First-principles data

Crystal  Space group  System  Method  Remark  Result
Au3Ag2  P4/mmm  -  PBEsol+SOC  -  density of states within about 0.2 eV of the Fermi level 0.275 states/eV per atom
GeSn3C6  No. 8  -  RPBE  -  density of states within about 0.2 eV of the Fermi level 0.236 states/eV per atom
MoPtS4  No. 10  at p = 2 GPa  WC  -  density of states within about 0.2 eV of the Fermi level 0.562 states/eV per atom
CaBe2Ge2-type Pd2SrSb2  -  fixed LaPd2Sb2 cell  LAK  -  density of states within about 0.2 eV of the Fermi level 0.438 states/eV per atom
B2 RuSi  -  -4.5% [001] uniaxial strain  r2SCAN  doubtful  density of states within about 0.2 eV of the Fermi level 0.109 states/eV per atom
MgSiN2  No. 187  -  PBE+D3(BJ)  -  density of states within about 0.2 eV of the Fermi level 0.617 states/eV per atom; mean Fermi velocity 2.052 10⁵ m/s
Al3Ti  No. 65  -  PBEsol  -  density of states within about 0.2 eV of the Fermi level 0.562 states/eV per atom; mean Fermi velocity 4.629 10⁵ m/s
Al3Zn5  No. 22  -  PBEsol  doubtful  density of states within about 0.2 eV of the Fermi level 0.327 states/eV per atom
Ga3N2P  No. 156  -  PBEsol  -  density of states within about 0.2 eV of the Fermi level 0.069 states/eV per atom; Drude plasma energy (in the basal plane) 2.258 eV; resistivity times mean free path, ρλ (mean over directions) 67.23 10⁻¹⁶ Ω m²; resistivity times mean free path, ρλ (in the basal plane) 55.01 10⁻¹⁶ Ω m²
CuNiRh  No. 107  ε_biax = +2% in the (001) plane, all other strains zero  PBE  -  density of states within about 0.2 eV of the Fermi level 1.240 states/eV per atom; mean Fermi velocity 2.780 10⁵ m/s; spin polarisation near the Fermi level -47.85 %; largest spin moment on one atom 0.727 μB; energy relative to the unstrained cell 10.27 meV/atom
WSi2  Fm-3m  -  WC  -  density of states within about 0.2 eV of the Fermi level 0.778 states/eV per atom; energy relative to the P6222 structure 844.7 meV/atom
NbS2  -  sheet  PBE  -  density of states within about 0.2 eV of the Fermi level 0.886 states/eV per atom; mean in-plane Young's modulus of the sheet 88.34 N/m
BiGaO2Te  No. 107  -  PBE  -  density of states within about 0.2 eV of the Fermi level 0.212 states/eV per atom
NiAs-type MoN  -  +0.75% [0001] uniaxial strain  PBE  -  density of states within about 0.2 eV of the Fermi level 0.496 states/eV per atom; mean Fermi velocity 6.789 10⁵ m/s; uniaxial stress, positive in tension 4.823 GPa
Fe3Mn  No. 25  +0.8% biaxial strain parallel to (010)  r2SCAN  -  density of states within about 0.2 eV of the Fermi level 1.085 states/eV per atom; mean Fermi velocity 3.076 10⁵ m/s; energy relative to the unstrained cell 2.588 meV/atom; mean in-plane stress, positive in tension 5.242 GPa
NiSi  F-43m  -  PBE  -  density of states within about 0.2 eV of the Fermi level 0.491 states/eV per atom; mean Fermi velocity 8.354 10⁵ m/s; energy relative to the Pmmn structure 691.9 meV/atom
ZrSeTe  -  freestanding sheet, uniaxial strain of +1% in the sheet plane, transverse to the shortest primitive vector  LDA  -  density of states within about 0.2 eV of the Fermi level 0.275 states/eV per atom; energy relative to the unstrained cell 0.325 meV/atom; uniaxial stress, positive in tension 0.386 N/m
Hf2Si3CGe4  No. 160  -  r2SCAN  doubtful  density of states within about 0.2 eV of the Fermi level 0.403 states/eV per atom
SnNb3Se2S6  -  freestanding sheet, biaxial in-plane strain ε = +6%  WC  -  density of states within about 0.2 eV of the Fermi level 0.392 states/eV per atom
IrCoRu  No. 107  -  PBEsol  -  density of states within about 0.2 eV of the Fermi level 1.264 states/eV per atom; mean Fermi velocity 3.949 10⁵ m/s; spin polarisation near the Fermi level 1.71 %; largest spin moment on one atom 0.845 μB; Drude plasma energy (mean over directions) 7.301 eV; Drude plasma energy (in the basal plane) 7.753 eV
Co3RuGe2Si2  No. 8  -  LDA (VWN)  -  density of states within about 0.2 eV of the Fermi level 0.585 states/eV per atom
Ge2BiGaTe5  No. 156  -  LDA  -  density of states within about 0.2 eV of the Fermi level 0.379 states/eV per atom
CsCl-type ZrRu  -  -  PBE  -  density of states within about 0.2 eV of the Fermi level 0.304 states/eV per atom; mean Fermi velocity 5.992 10⁵ m/s
Zn2SrGe2  No. 139  at p = 1 GPa  PBE  -  density of states within about 0.2 eV of the Fermi level 0.236 states/eV per atom